Calculated properties

TM gives the (110) TaV2Ru surface (F-43m) (6.5 Å thick layer) a WF of 4.72 eV.